First-principles data

rev-vdW-DF2 gives BN (boron nitride) (Fmm2) (under biaxial strain of +1% in the (010) plane) a first-shell N bond distance (max.) of 1.465 Å and a relative change in the (010) interplanar spacing of 0.073 %.